First-principles data

| Crystal | Space group | System | Theory | Mean atomic volume [Å³/atom] |
|---|---|---|---|---|
| KTlInTiCl₆ | R3 | (112̄0) in-plane biaxial strain of +2% | HSE06 | 31.6 |